First-principles data

Tl$_{3}$AsSe$_{2}$S (010) surface (Cm), 4.8 Å film by GGA-PBEsol -> ionization energy 4.55 eV
MgSn$_{3}$O$_{4}$ (Pmm2), 2D form, 1 layer by PBE+D3(BJ) -> calculated band gap 2.63 eV
ZrSn$_{2}$SiO$_{8}$ (Cm) by rigid-ion Morse (force field) (remark: doubtful: the cell and its end members may not have kept one structure) -> energy of mixing from ZrSi3O8 and ZrSn3O8 in the Fmm2 structure 9.703 meV/atom
InAl3As4 (P-43m), Mg substituting for Al, 1 in 12 by GGA-PBEsol (remark: doubtful: it includes the strain energy of another functional's geometry) -> substitution energy 0.65 eV
CdSiCl6 (R3), sheet, 2 layers by rev-vdW-DF2 -> mean distance to the nearest neighbour 2.292 Å, height between the outermost atoms 8.356 Å, mean spacing of the layers 5.694 Å
Sb2SeTe2 (R3m), sheet, 2 layers by LDA (remark: doubtful) -> electron affinity 5.06 eV
GeSi$_{2}$N$_{4}$ (Pm) by PET-OMat-S (machine-learned potential) -> volume 11.3 Å³/atom
IrPtGe2 (Pmn21), (100) surface, 7.3 Å film by LDA -> work function 5.01 eV
rock salt gadolinium monoantimonide, neutral Sb vacancy, 32-atom cell, Sb-rich by PET-OMat-S (machine-learned potential) -> defect formation energy 2.72 eV
BaSrTiSnO6 (I-4) by GGA-PBEsol (remark: doubtful) -> hole mass (harmonic mean over directions) 1.222 m_e
FeB-type hafnium monosilicide, Zr atom occupying a Hf lattice site, 1 in 16 by r²SCAN -> lattice constant a 6.875 Å, lattice constant b 3.774 Å, lattice constant c 5.232 Å, mean distance from the doped site to its 7 nearest neighbours 2.757 Å, change in volume per atom 0.269 %
Bi$_{3}$TeSe$_{2}$ (P3m1) by GFN1-xTB (tight binding) -> shear modulus (Hill average) 18.35 GPa, Young's modulus (Hill average) 50.37 GPa, elastic constant C11 98.70 GPa, elastic constant C12 49.29 GPa, elastic constant C13 56.71 GPa, elastic constant C33 74.99 GPa
2-manganese tetraphosphide (010) surface, 16.3 Å film by MACE-MPA-0 (machine-learned potential) -> surface energy 0.76 J/m2
ordered Sn$_{0.5}$Ge$_{0.5}$S$_{2}$ (P3m1), neutral Ge self-interstitial, 24-atom cell by r²SCAN+D3(BJ) (remark: doubtful: the moment doesn't fit the electron count, so bands are partly filled on this k-mesh) -> calculated gap between filled and empty levels 0.000 eV
MoSSe (Cm), 2D form, 1 layer by PBE+D3(BJ) -> mean distance to the nearest neighbour 2.441 Å, height between the outermost atoms 3.433 Å, lattice constant a 3.216 Å, lattice constant b 16.69 Å
HfTiTe$_{2}$Se$_{2}$, 2D form by AM05 (remark: doubtful: it includes the strain energy of another functional's geometry) -> energy of mixing from HfTiSe4 and HfTiTe4 as such sheets 14.99 meV/atom
ordered SnS$_{1.5}$Se$_{0.5}$ (P3m1), Cl atom occupying a S lattice site (site 2 of 3), under +1% of biaxial strain in the (0001) plane, 1 in 12 by PBE+D3(BJ) -> lattice constant a 3.746 Å, lattice constant c 11.70 Å, mean distance from the doped site to its 3 nearest neighbours 2.774 Å, change in volume per atom 0.455 %
CaMgH$_{4}$ (I4$_{1}$md) by PET-OMat-S (machine-learned potential) -> highest zone-centre vibration of the computed cell 1380 cm⁻¹
LiInSe2 (Pna21), (010) surface, 17.1 Å film by PBEsol+D3(BJ) -> ionization energy 6.04 eV
WMoS$_{3}$Te (Pm), 2D form, 1 layer by rev-vdW-DF2 (remark: doubtful) -> ionization energy 6.14 eV
In$_{2}$AlP$_{3}$ (P3m1), neutral Al vacancy, 24-atom cell, from the pure elements by MACE-MPA-0 (machine-learned potential) -> defect formation energy 3.63 eV
CZGSe (I-4), B atom occupying a Zn lattice site, 1 in 4 by LDA -> substitution energy 2.39 eV
WMoC2 (P-3m1) by MACE-MPA-0 (machine-learned potential) -> volume 10.4 Å³/atom
ZrMoP$_{2}$ (Imm2) by GGA-PBEsol -> energy of formation -1.03 eV/atom